Computed values

## Li2ZrI6 [R-3]
r2SCAN+rVV10+SOC results
conduction-band effective mass: 1.64 mₑ